Calculated properties

r2SCAN run on diamond cubic silicon, carbon interstitial defect, neutral (remark: rough, as its electronic state depends on the k-points; rough, as an atom is too loosely held to be harmonic) finished: stretching force constant between C and Si (the nearest Si) = 24.1 eV/Å², stretching force constant between C and Si (the 2nd nearest Si) = 16.2 eV/Å², stretching force constant between C and Si (the 3rd nearest Si) = 15.0 eV/Å²